Computed values

We ran AM05 on MgZnO2 (P4/mmm) (+1.2% biaxial strain in the (001) plane) and found that its CBM effective mass is 0.23 mₑ.
We ran GGA-PBE on rock salt SrS (-1.5% biaxial strain parallel to (001)) (remark: doubtful) and found that its CBM effective mass is 0.40 mₑ.
We ran r²SCAN on cristobalite-like BPO4 (+1.5% biaxial strain parallel to (001)) and found that its CBM effective mass is 0.56 mₑ.
When RbN3 (rubidium nitride) (P4/mmm) (at 12 GPa) is calculated with DFT-LDA, the CBM effective mass is 0.54 mₑ.
When cubic BaSnO3 (Pm-3m) (at 5 GPa) is calculated with GGA-PBE, the CBM effective mass is 0.16 mₑ. In experiments on BaSnO3 (cubic perovskite, Pm-3m), the electron mass is 0.36 m_e (film, 7.6e+20 carriers per cm³, degenerate n-type).
We ran AM05 on GeSi3 (P3m1) (+0.8% biaxial strain parallel to (0001)) and found that its CBM effective mass is 0.28 mₑ.
When AgScO2 (silver scandium oxide) (P63/mmc) is calculated with optB88-vdW, the CBM effective mass is 0.60 mₑ.
We ran GGA-PBEsol on zinc blende GaP (F-43m) (at 1 GPa) and found that its CBM effective mass is 0.30 mₑ. As measured, GaP (F-43m) has an electron mass of 0.25 m_e (n-type, cyclotron mass, B along [100], pulsed-field cyclotron resonance).
When Ca4SO3 (Pm-3m) is calculated with r²SCAN, the CBM effective mass is 0.50 mₑ.
When K2PdBr4 (P4/mmm) (+1% uniaxial strain along [001]) is calculated with r²SCAN, the CBM effective mass is 0.81 mₑ.
We ran r2SCAN+rVV10 on α-B (R-3m) (-2% biaxial strain in the (0001) plane) (remark: doubtful) and found that its CBM effective mass is 0.64 mₑ. In the lab, unstrained B (β-rhombohedral, R-3m) shows an electron mass of 4.5 m_e.
When Al3P2Sb (I-4m2) (+1.6% biaxial strain parallel to (001)) is calculated with PBE+D3 (remark: doubtful), the CBM effective mass is 0.37 mₑ.
When Al2BP3 (I-4m2) (-1% [100] uniaxial strain) is calculated with optB86b-vdW, the CBM effective mass is 0.34 mₑ.
We ran PBE+D3(BJ) on H2CdO2 (P-3m1) and found that its CBM effective mass is 0.31 mₑ.
We ran GGA-PBEsol on tetragonal PbTiO3 (P4mm) (+2% biaxial strain parallel to (001), zero out-of-plane strain) (remark: doubtful) and found that its CBM effective mass is 0.86 mₑ.
When O3-NaRhO2 (-4.5% biaxial strain parallel to (0001)) is calculated with GGA-PBEsol, the CBM effective mass is 0.72 mₑ.
We ran PW91 on NaScSe2 (sodium scandium selenide) (R-3m) and found that its CBM effective mass is 0.65 mₑ.
We ran optB88-vdW on InAl2N3 (indium aluminum nitride) (I-4m2) (-1.5% biaxial strain parallel to (001)) and found that its CBM effective mass is 0.22 mₑ.
When CuAu-ordered Ga2AsP (P-4m2) is calculated with GGA-PBE, the CBM effective mass is 0.07 mₑ.
We ran DFT-LDA on Cu2O (copper oxide) (Pn-3m) and found that its CBM effective mass is 0.85 mₑ. When it is measured, the electron mass is 0.99 m_e (cuprite, polaron mass, before polaron correction).
When rock-salt BaS (Fm-3m) is calculated with revTPSS, the CBM effective mass is 0.43 mₑ.
We ran r²SCAN on AlBPSb (P3m1) (at 3 GPa) and found that its CBM effective mass is 0.27 mₑ.
When antifluorite Li2S (Fm-3m) (-1.2% biaxial strain parallel to (111)) is calculated with GLLB-SC, the CBM effective mass is 0.42 mₑ.
When wurtzite BP (P63mc) is calculated with GLLB-SC, the CBM effective mass is 0.35 mₑ. As measured, BP (zincblende, F-43m) has an electron mass of 0.67 m_e (300 K).
We ran r2SCAN+rVV10 on AgInTe2 (silver indium telluride) (I-42d) and found that its CBM effective mass is 0.06 mₑ.
When cubic Rb2S (+1.6% biaxial strain parallel to (001), zero out-of-plane strain) is calculated with GGA-PBEsol, the CBM effective mass is 0.34 mₑ.
We ran DFT-LDA on delafossite CuGaO2 (R-3m) and found that its CBM effective mass is 0.47 mₑ.
When cubic BN (+2% biaxial strain parallel to (001), zero out-of-plane strain) is calculated with RPBE, the CBM effective mass is 0.40 mₑ.
We ran GGA-PBEsol on rutile SnO2 (+0.75% biaxial strain parallel to (001)) and found that its CBM effective mass is 0.17 mₑ. As measured, unstrained SnO2 (P42/mnm) has an electron mass of 0.3 m_e (density-of-states).
When CdBeSSe (P3m1) is calculated with DFT-LDA, the CBM effective mass is 0.19 mₑ.
We ran GGA-PBEsol on Cd3MgS4 (P-4m2) and found that its CBM effective mass is 0.16 mₑ.
We ran GLLB-SC on Föppl-structure LiO and found that its CBM effective mass is 0.98 mₑ.